Computed values

We ran LAK with a full core hole on r2SCAN geometries on an O atom (neighbours Ga at 1.80 Å (which has 4 O), Ga at 1.88 Å (5 O), In at 2.05 Å (6 O)) in a-InGaZnO₄ cooled at a rate of 270 × 10¹² K/s (non-defective cell, melt-quench realization 4, spectrum broadened by 1 eV, photon energies calibrated using the experimental ZnO peak) (remark: such values missed their lab check; a learned potential made the glass) and found that its oxygen K-edge XAS onset (0.25 Mb cross-section threshold) is 532.74 eV, its center of mass of the O K-edge XAS spectrum between 528 and 548 eV is 538.92 eV, its O K-edge NEXAFS peak position (1st of 4) is 535.4 eV, its energy of the 2nd of 4 maxima in the oxygen K-edge X-ray absorption spectrum is 538.9 eV, its O K-edge absorption peak energy (3rd of 4 peaks) is 542.8 eV and its O K-edge XAS peak position (4th of 4 peaks) is 546.9 eV.